Calculated properties

* Mg9Si5 (P63/m), indium on the silicon site (InSi) (site 3 of 3), on 1 of 10 sublattice sites: DFT (r2SCAN) a-axis length 7.231 Å, c-axis lattice parameter 12.23 Å, average of the 9 shortest interatomic distances from the doping site 2.923 Å, change in average atomic volume 2.010 %